Computed values

1. monoclinic Gd$_{2}$MoO$_{6}$(100) surface, O-terminated, with O and Gd beneath, from the bulk band edges: DFT-r2SCAN ionisation energy 6.1 eV
2. PNF$_{2}$(010) surface (#36), terminated by 2 F, with P beneath: r²SCAN+rVV10 surface energy per unit area 0.1 J m⁻²
3. intermetallic Cr$_{3}$Ga(111) surface (#223), terminated by half a plane of Ga, with 3 Cr beneath: DFT-r2SCAN surface energy per unit area 1.8 J m⁻²
4. C$_{12}$H$_{8}$CdN$_{8}$S$_{2}$ (#2), neutral H monovacancy (V$_{\mathrm{H}}$), under H-rich conditions, 2i site with fractional coordinates 0.43, 0.51, 0.23: r²SCAN+rVV10 unrelaxed defect formation energy 2.80 eV, net magnetic moment change Δμ 1 Bohr magnetons
5. NiAs-type PtSn(0001) surface, terminated by half a plane of Pt, with Sn beneath: DFT-r2SCAN surface energy per unit area 1.7 J m⁻²
6. β-Li3TaO4 (C2/c), O vacancy, site 8f at 0.2 0.12 0.37: r²SCAN with HSE06 band edges (remark: further charges may be stable) ZPL position for hole capture by a center of charge +1 3.83 eV, relaxation energy for hole capture in charge state +1 1.47 eV, mean phonon energy ħω for hole capture at q = +1 62 meV, lower bound on the Huang–Rhys factor S for hole capture in charge state +1 23.8, classical NMP hole-capture barrier (initial charge state +1) 0.95 eV, emission peak energy for radiative hole capture in charge state +1 2.36 eV
7. epsilon-NiIn (P6/mmm), In and Ni on each other's sites, charge: 0: DFT-r2SCAN formation energy of a close antisite pair 2.18 eV
8. PbV2O6 (C2/m): r²SCAN+rVV10 depth of the monolayer valence band maximum below the vacuum level 7.75 eV, electron affinity (EA) of a single layer 5.19 eV, monolayer thickness excluding van der Waals radii 8.71 Å, bulk interlayer spacing 8.72 Å, shortest interlayer contact distance d$_{min}$ 2.80 Å